r2SCAN+rVV10 run on bare (111) face of copper, reaction [C6H4N3]* + Ru(tmm)(CO)3 → [C6H4N3]Ru(tmm)(CO)2* + CO (Ru(tmm)(CO)3 = tricarbonyl(trimethylenemethane)ruthenium) at a full inhibitor layer of benzotriazole (bound by benzotriazole → C6H4N3* + ½ H2; 4.7 per nm²), less one molecule per cell,, simulation cell cross-section 1.48 nm² finished: reacting Ru-N distance at the transition state = 2.09 Å, reacting Ru-C distance at the transition state = 2.93 Å
ωB97M-V//r2SCAN+rVV10 with a CCSD(T) cluster correction run on α-cristobalite SiO2(101) surface with a single-silanol density of 4.9 nm⁻², reaction O-H* + SiH2I2 → O-SiH2I* + HI (first ligand exchange), periodic surface cell, 1.63 nm² (remark: not checked against measurements) finished: reactant adsorption energy (negative if bound) = -0.54 eV, overall reaction energy, from separated reactants to separated products = -0.47 eV, ΔE_rxn from the separated reactants to the adsorbed products, prior to desorption = -0.74 eV, product desorption energy = 0.27 eV